[r2SCAN] Na2H2Te in No. 15: bulk elastic modulus = 20 GPa